Computed values

- tetragonal Zn4Rh5Mg (P4/mmm), (110) face, 8.5 Å thick film: HSE06 (remark: doubtful: it includes the strain energy of another functional's geometry) specific surface energy 1.75 J/m^2